DFT results

Hf4 Mg1 O10 Zn1 (Amm2)
functional: r²SCAN
energy of mixing from MgHf2O5 and ZnHf2O5 in the Cmcm structure: 0.223 meV/atom